{"formula": "bare Si(100), with buckled dimers (p(2×2)) versus dried amorphous SiO2, with strained, exposed Si and 1.4 free OH per nm²", "case": "initial uptake of GeCl4 with no inhibitor, precursor at 10 Pa", "xc": "transition-state theory on optB88-vdW//r²SCAN+rVV10 (no better than guessing on published processes)", "remark": "r2SCAN+rVV10 missed its lab check on sticking probabilities; first steps on ideal surfaces, not a film's selectivity; one patch of a glass that a learned potential made; the limits are for a further step that takes 1 s or no time; the slab has a lower form; this approach missed its lab check on selectivity; uptake on bare Si may be too low", "lower bound on log10 S at 400 °C (S being the uptake rate on bare Si divided by that on dried SiO2)": 3.2, "lower bound on log10 S at 500 °C (S being the uptake rate on bare Si divided by that on dried SiO2)": 3.0, "lower bound on log10 S at 600 °C (S being the uptake rate on bare Si divided by that on dried SiO2)": 2.7, "upper bound on log₁₀[r_uptake(bare Si)/r_uptake(dried SiO2)] at T = 400 °C": 6.8, "upper bound on log₁₀[r_uptake(bare Si)/r_uptake(dried SiO2)] at T = 500 °C": 6.1, "upper bound on log₁₀[r_uptake(bare Si)/r_uptake(dried SiO2)] at T = 600 °C": 5.5}